{"compound": "amorphous InGaZnO4 with a low mass density of 5.53 g cm⁻³", "system": "O atom (bonded to 2 Ga and 1 Zn at 1.84 to 2.05 Å), quenched, defect-free, sample ID 4", "method": "r²SCAN with semicore states", "remark": "such values missed their lab check; a learned potential made the glass", "nuclear quadrupole coupling constant C_Q of ¹⁷O [MHz]": 4.83}